DFT results

[HSE06] single Si vacancy in the near-interface region of SiO2 on (110)-oriented Si, 6.7 Å from interface 1 into the Si, bonded to 4 Si atoms (remark: one site in one model; this method missed its lab check): vertical charge transition level above the Si VBM (charge 0 → -1) = 1.00 eV, Franck-Condon shift in the final state of the 0 → -1 charge transition = 0.34 eV, vertical charge transition level above the Si VBM (charge -1 → 0) = 0.54 eV, Franck-Condon shift in the final state of the -1 → 0 charge transition = 0.13 eV, mass-weighted atomic displacement on charge capture or emission, ΔQ (0/-1) = 9.6 amu^½ Å
[r2SCAN] Mo3Al in #223, substitutional Al on the Mo sublattice paired with a single Mo vacancy (remark: not checked against measurements): pairing energy (Mo vacancy and Al on Mo's site, energy released on pairing) = 0.68 eV
[ωB97M-V/SMD//B3LYP-D4] breaking of the Si-N bond by NH2O⁻(aq) in SiN_x modeled as the cluster Si(OH)3-N(SiH3)2, 3 additional explicit water molecules, 1 M etchant, associative mechanism (remark: this method missed its lab check; the change with temperature is unreliable; ωB97M-V's Si-N barriers are far below those from measured etch rates): activation free energy at 80 °C (largest rise from the reactants or any earlier minimum) = 72.0 kJ/mol, log10(k_Eyring/s⁻¹) per bond at 80 °C with 1 mol/L etchant = 2.2
[RPBE + Boltzmann transport] rock-salt SnP (remark: the same calculation in r2SCAN missed its lab check): EMFP at 295 K (ρλ product / phonon-limited resistivity) = 8.70 nm, current-weighted mean electron scattering length λ_mfp at 295 K = 8.97 nm
[r²SCAN with HSE06 band edges] α-quartz SiO2 in P3221, Ir on Si's site (remark: spin-orbit coupling matters here, and is left out; less sure for a partly filled d or f shell; an unsure finite-size correction; the carriers may be the host's own; a charge may not be stable; the host's gap may be too narrow): E(2+/+) - E_VBM = 0.47 eV, E_CBM - E(2+/+) = 7.33 eV
[HSE06] diamond cubic Si, vanadium interstitial defect, minimum-energy configuration at every charge state (remark: the spin is unsure): change in defect formation energy at -1.5% volumetric strain under hydrostatic deformation, charge state 0 = 41 meV, change in defect formation energy at +1.5% volumetric strain under hydrostatic deformation, charge state 0 = -39 meV, strain-induced shift in formation energy under -2% in-plane biaxial strain on (001), charge state q = 0 = 38 meV, formation energy relative to the unstrained crystal at -1% strain under [110] uniaxial stress, defect charge 0 = 12 meV, formation energy relative to the unstrained crystal at +1% strain under [110] uniaxial stress, defect charge 0 = -20 meV
[HSE06 on r²SCAN geometries] an extra Zn atom in porous organosilicate glass (SiCOH) with two methyl groups to three Si, Fermi level at mid-gap (remark: not checked against measurements; the glass is a bond-switching model; no lower charge was tried): stable charge state q = 0.00 e
[rev-vdW-DF2] HCO adsorbed on Ru(0001) precovered with 1.9 (EtCp) per nm², 1.59 nm² cell (remark: an adsorbed state may be short-lived): shortest interfacial C–Ru bond, adsorbate C to surface Ru = 1.97 Å, shortest interfacial O–Ru bond, adsorbate O to surface Ru = 2.16 Å, carbon–hydrogen bond length in the adsorbate = 1.12 Å, carbon–oxygen bond length in the adsorbate = 1.28 Å
[PBE0-D3(BJ)] gas-phase reaction Y(acac)3 → Y(acac)2 + acac, acac: acetylacetonato: Y-O bond length to the leaving ligand in the reactant = 2.243 Å, total bond order to the leaving ligand (Wiberg-Mayer analysis) = 0.87, net charge on the dissociating ligand in the undissociated reactant from Bader analysis = -0.78 e, electronic dissociation energy to unrelaxed fragments = 619 kJ/mol
[transition-state theory on rev-vdW-DF2//r²SCAN+rVV10] bare TiN(100) surface, reaction Ru(PhEt)(Et-chd) → Ru(PhEt)* + Et-chd* (Ru(PhEt)(Et-chd) = (1-ethyl-1,4-cyclohexadiene)(ethylbenzene)ruthenium) at a full inhibitor layer of butylphosphonic acid (bound by BuPO3H2 → PC4H10O3* + ½ H2; 5.6 per nm²), supercell area 1.78 nm², p_gas = 10 Pa (remark: not checked against measurements; a structure isn't fully relaxed; a surface atom is drawn up, over an unknown barrier; from a constrained structure, not a true saddle; its electronic state is in doubt; with estimated vibrations): log k (base 10, k in s⁻¹) for the surface reaction from the adsorbed state at 250 °C = -93.9
[LAK on r²SCAN geometries] a-InGaZnO4 (low density, 5.24 g/cc), O atom (bonded to 1 In, 1 Ga and 1 Zn; 3.20 Å from the defect) at interstitial H (charge +1; as a hydroxyl; nearest metals Zn at 2.7 Å, Zn at 2.7 Å, Zn at 2.7 Å, Zn at 3.5 Å and In at 3.8 Å) (remark: such values missed their lab check; a learned potential made the glass): nuclear quadrupole coupling constant C_Q of ¹⁷O = 5.01 MHz
[rev-vdW-DF2] the reaction CH3NCH2* + O* → CH3NCH* + OH* on Mo(110) (remark: a lower path, on which other bonds change too, may exist): d_TS(C-H), breaking bond = 1.54 Å, H···O distance in the TS geometry (bond making) = 1.22 Å, imaginary frequency of the transition state (magnitude, rigid slab) = 1385 cm-1, Q_ads^TS (Bader, net) = -1.74 e, zero-point energy contribution to the forward activation barrier = -0.10 eV